Calculated properties

crystal  case  functional  remark  transition level above valence band of monoclinic HfO2 (0/-1) [eV]
V_O near the interface of m-HfO2 (001) over amorphous SiO2  0.8 Å inside the m-HfO2 layer, measured from interface 2  HISS  one site in one model; the same calculation in HSE06 missed its lab check  6.12